normal Si–Si bond plus one extra O atom near the interface of SiO2 with strain-relaxed Si0.25Ge0.75(001), 0.7 Å deep in Si0.25Ge0.75, measured from interface 2 by r²SCAN (remark: one site in one model; one charge is only metastable; its rebonding leaves an atom further out short of a bond; the same calculation in HSE06 missed its lab check) => ε(0/-1) − E_VBM, Si0.25Ge0.75 2.22 eV, ε(0/-2) − E_VBM, Si0.25Ge0.75 1.42 eV, ε(-1/-2) − E_VBM, Si0.25Ge0.75 0.62 eV